PbCdS2 (P4/mmm) | MACE-MPA-0 (machine-learned potential) | incompressibility 54 GPa